{"formula": "gaseous NbF5(NHMe2)", "case": "name: (dimethylamine)pentafluoroniobium", "xc": "ωB97M-V//ωB97X-D3(BJ)", "Nb 4d component of the MO hosting the attached electron after geometry relaxation of the anion [%]": 72, "F 2p component of the MO hosting the attached electron after geometry relaxation of the anion [%]": 19, "fraction of the relaxed anion's excess-electron orbital outside the occupied free-atom shells [%]": 9, "RMS radius of the excess-electron orbital in the relaxed anion [Å]": 1.3}